DFT results

hydroxylated monoclinic ZrO2(-111), with 4.5 bridging OH per nm², Zr atom (in C2H7NOZr; bonded to O and N, and to 3 O of the surface) of the adsorbed product of the step (O)2Zr(NMe2)2* + H2O → (O)2Zr(NMe2)(OH)* + HNMe2 (earlier: Zr(NMe2)4 binds at O-H and loses NMe2 as HNMe2, then the grafted group loses NMe2 as HNMe2 to another O-H), coverage 0.75 per nm² / HSE06 ΔSCF on r2SCAN+rVV10 geometries (remark: its lab check passed, but had no case like this; the product may have lower forms; less sure for a transition metal in a compound) / Zr 3d5/2 binding energy shift relative to the substrate peak: -0.38 eV